electron-attachment-induced cleavage of vapor-phase RuH3 into neutral RuH2 and the atomic hydrogen anion by CCSD(T)//ωB97X-D3(BJ) (remark: not checked against measurements) → thermodynamic energy threshold E_thr at 0 K 1.85 eV
O vacancy with 2 added H atoms near the amorphous SiO2/amorphous InGaZnO4 interface, at a depth of 2.2 Å in amorphous InGaZnO4 from interface 1 by DFT-HSE06 (remark: one site in one model; a lower structure may be missing; the passivant doesn't stay bonded at the defect; includes a wider rearrangement of the stack; an unsure charge correction; not checked against measurements) → passivation energy gain relative to 2 free H atoms (positive = bound), for the Fermi level at E_V in a-InGaZnO4 11.40 eV, energy released on binding 2 free H atoms, for E_F at mid-gap of amorphous InGaZnO4 8.78 eV
Si DB with Si_2O backbonding near the interface of HfO2/SiO2/Si(001), 0.5 Å into the Si from interface 4, the lower (001) face of Si against SiO2, total charge 0, reaction: Si-H + H2O → Si-OH + H2 by DFT-r2SCAN (remark: one path at one site in one model; not checked against measurements) → reactant-state energy measured from the neutral passivated site and a gas-phase H2O molecule at infinite separation -1.36 eV
AlH2(CH3) adsorbed on the Al/Ir-terminated IrAl(110) surface by detailed balance with unit sticking on optB88-vdW//rev-vdW-DF2 (remark: the same calculation in rev-vdW-DF2 missed its lab check on binding energies; a bond is so stretched that an adsorbate may be little more than its pieces) → desorption rate constant at 200 °C, log10(k/s⁻¹) -20.7, desorption rate constant at 300 °C, log10(k/s⁻¹) -14.2, desorption rate constant at 400 °C, log10(k/s⁻¹) -9.7
the reaction Al(N(CH3)2)3* + Ni(tmeda)Cl2* → Al(N(CH3)2)3Cl* + Ni(tmeda)Cl* on Al/Ni-terminated NiAl(110), tmeda: tetramethylethylenediamine by harmonic transition-state theory on r2SCAN+rVV10//rev-vdW-DF2 (remark: the same calculation in rev-vdW-DF2 missed its lab check on barriers; only an estimate, as no saddle converged) → log₁₀(k_1/s⁻¹), forward step, per site with θ = 1 for each adsorbed reactant, T = 200 °C 3.9, log₁₀(k_1/s⁻¹), forward step, per site with θ = 1 for each adsorbed reactant, T = 300 °C 5.3, log₁₀(k_1/s⁻¹), forward step, per site with θ = 1 for each adsorbed reactant, T = 400 °C 6.3, log10 of the reverse rate constant in s⁻¹ at 300 °C, per site at unit coverages 4.2
Al2O3 on (0001) Al0.25Ga0.75N, Ga atom (bonded to 2 N at 1.84 to 1.85 Å and 1 O at 1.92 Å; 1.9 Å from the defect's centre; 1.5 Å into the Al0.25Ga0.75N from the interface at the Ga face (0001) of Al0.25Ga0.75N) at an N vacancy (charge +3; 1.5 Å into the Al0.25Ga0.75N from the interface at the Ga face (0001) of Al0.25Ga0.75N) in a stack by PBEsol ΔSCF on HSE06 geometries (remark: atoms' shifts narrowly missed their lab check; one small model of the interface; the glass has partly ordered; includes a wider rearrangement of the stack; atoms move off their sites) → final-state shift ΔE_fin(Ga 2p) relative to the defect-free Al0.25Ga0.75N interior mean 0.06 eV
interstitial F in the stack W(110)/amorphous Al2O3/W(110), with 6.2 additional O/nm², d = 1.8 Å from the electrode's outermost plane, interface 1, 8.8×10¹³ cm^-2 by DFT-PBEsol (remark: one site in one model; only its sign was checked against measurements) → Δφ_bn (positive if EWF rises) 0.19 eV
one Cu atom on a substrate-free InSe single layer with an isolated Se vacancy in the uppermost Se plane by HSE06+rVV10 on r2SCAN+rVV10 geometries (remark: not checked against measurements; a trap on the path costs more to leave; from below, a trap on the path costs more to leave; leaving the opening costs more) → activation energy for passing through the sheet from above, starting from the landing site 0.70 eV, through-layer migration barrier for an atom landing on the lower face, relative to its landing site 0.43 eV